[LDA] Pt [Fm-3m], (311) surface, 7.1 Å film: mean density of states in a window of roughly ±0.2 eV centred on EF = 1.719 states/eV per atom
[r2SCAN] NaCl-type magnesium telluride: Poisson's ratio (Hill) = 0.223, longitudinal sound velocity vl (polycrystalline) = 4.462 km s⁻¹, transverse elastic wave velocity in the polycrystal = 2.663 km s⁻¹, ΘD (elastic) = 295.1 K
[PBEsol] Hf2Ni2GaBi [I-42d]: directionally averaged hole effective mass (harmonic mean) = 0.545 mₑ, arithmetic mean of the Voigt and Reuss shear moduli = 76.23 GPa, Young's modulus (Voigt–Reuss–Hill average) = 192.2 GPa, C11 = 242.7 GPa, C12 = 81.63 GPa
[HSE06] Ti5Si [Cmmm], (100) surface plane, 5.9-Å-thick slab: mean density of states in a window of roughly ±0.2 eV centred on EF = 0.612 states/eV per atom
[HSE06] Ag8Zn2Ga, slab cut parallel to the (001) plane, film thickness ~12 Å, plane indexed on the ordered lattice, Au replacing the outermost Ag atoms: computed energy gap = 0.0 eV
[PBEsol] CaRu2P2 [I4/mmm], v_Ca^{0} center, supercell size: 25 atoms, reference: pure elements: formation energy E_f = 3.3 eV
[PBEsol] ordered Ge0.8Si0.2 [I4_1/amd], v_Si^{0} center, periodic cell with 50 atoms (remark: doubtful): total spin moment per cell = 0.179 μ_B, largest local spin magnetic moment μ_spin = 0.011 μ_B
[PBEsol] Ra2PdO3 [Immm], (001) surface plane, 20.2-Å-thick slab: mean density of states in a window of roughly ±0.2 eV centred on EF = 0.177 states/eV per atom
[PBEsol] VWGe4 [P4/mmm], (101) surface, 9.1 Å film: computed energy gap = 0.0 eV
[SG4] Au5Ag4Zn4 [I4/m], (110) surface plane, 21.3-Å-thick slab: electron work function = 4.0 eV
[PBEsol] Y3Pd2Si3 [P2_1/m], v_Pd^{0} center, periodic cell with 32 atoms: mean density of states in a window of roughly ±0.4 eV centred on EF = 0.513 states/eV per atom
[LDA] BiIn2SbTe6 [Pm], two-dimensional crystal, number of layers: 2: mean density of states in a window of roughly ±0.2 eV centred on EF = 0.080 states/eV per atom
[r2SCAN] Na2ZnGe2S6 [Cc], Hg substituting for Na (6-fold site), 1 in 8: lattice parameter a = 7.370 Å, b-axis length = 12.35 Å, unit cell dimension c = 11.59 Å, ⟨d⟩ from the doped site to its 6 NNs = 3.110 Å, volume change per atom = 0.839 %
[HSE06] Ru4CuAl5 [P4/mmm]: mean density of states in a window of roughly ±0.2 eV centred on EF = 0.390 states/eV per atom
[r²SCAN+rVV10] Pd2Ni [I4/mmm], v_Ni^{0} center, supercell of 27 atoms, under palladium-rich conditions: formation energy E_f = 1.2 eV
[MS0] Y2Se3 (diyttrium triselenide) [R-3c], (10-11) surface plane, 5.9-Å-thick slab: ionization potential = 5.4 eV
[r²SCAN+rVV10] MnHfAs2O8 [I-4m2] (remark: not the ground state): largest local spin magnetic moment μ_spin = 4.423 μ_B
[r2SCAN] CoTiRhSe4 [Cm], (010) surface plane, 8.7-Å-thick slab: net spin moment = 0.3 Bohr magnetons per atom
[HSE03] Mn2CoO6 [P-31m], two-dimensional crystal, 1L: ionization potential = 9.5 eV
[PBEsol] Cs2PtHgBr6 [I4/mmm], (100) surface plane, 7.8-Å-thick slab: ionization potential = 5.6 eV
[PBEsol] La2CuSn6 [Amm2], (010) surface plane, 8.9-Å-thick slab: surface energy σ = 0.9 J/m2
[HSE06] Ti5In6 [Immm], (001) surface plane, 6.6-Å-thick slab: electron work function = 4.0 eV
[HSE03] NpSb (neptunium monoantimonide) [Fm-3m]: mean density of states in a window of roughly ±0.2 eV centred on EF = 1.066 states/eV per atom, degree of spin polarisation around EF = 84.23 %, largest local spin magnetic moment μ_spin = 3.564 μ_B; vs experiment: ordered moment = 2.5 μB (for Np, 4.2 K)
[r2SCAN] TiFe7 [Im-3m], v_Fe^{0} center (next to 6 Fe and 2 Ti), supercell of 32 atoms, under titanium-rich conditions (remark: doubtful): formation energy E_f = 1.6 eV
[r2SCAN] YScPd2, slab cut parallel to the (110) plane, thickness ≈ 7 Å: mean density of states in a window of roughly ±0.2 eV centred on EF = 0.656 states/eV per atom
[PBE0] CsCu2Cl2I [P2_1/m]: computed max. energy gap near EF = 4.249 eV, computed ε(lowest unoccupied) − ε(highest occupied) = 4.249 eV
[rMS-RPBEl] Ca2Ag3In2 [C2/m], (100) surface plane, 5.1-Å-thick slab (remark: doubtful): mean density of states in a window of roughly ±0.2 eV centred on EF = 0.491 states/eV per atom
[PBEsol] LaYRh2Ge4 [C2/m]: mean density of states in a window of roughly ±0.4 eV centred on EF = 0.434 states/eV per atom
[HISS] MnFe2PtNi2 [P4mm], (110) surface plane, 5.6-Å-thick slab (remark: not the ground state; doubtful: the cells may be in different spin or electronic states, so their differences needn't come from the stated change): net spin moment = 2.1 Bohr magnetons per atom
[optB88-vdW] LiH2N [C2/c], two-dimensional crystal, number of layers: 3: computed energy gap = 2.8 eV
[OFR2] Sc5Sb4Se [Immm], neutral Se-on-Sb antisite (site 1 of 2), 30-atom cell: mean density of states in a window of roughly ±0.4 eV centred on EF = 0.367 states/eV per atom
[LDA] AuCuIn [I4mm], (110) surface plane, 9.6-Å-thick slab (remark: doubtful): mean density of states in a window of roughly ±0.2 eV centred on EF = 0.319 states/eV per atom